Computed values

orthorhombic NiSi(001)/tetragonal Cu₂HgGeS₄(103) stack by r2SCAN+rVV10 → shortest distance across 2.19 Å, interface dipole -0.409 eV
C15 MgCu₂(111)/orthorhombic SrCO₃(100) stack by r2SCAN+rVV10 → shortest distance across 2.07 Å, interface dipole 0.837 eV
body-centered tetragonal In(001)/cubic KCl(100) stack by r2SCAN+rVV10 → shortest distance across 3.02 Å, interface dipole 0.745 eV
fcc Ag(111)/rhombohedral KPrO₂(101̄4) stack by r2SCAN+rVV10 → shortest distance across 2.34 Å, interface dipole 2.00 eV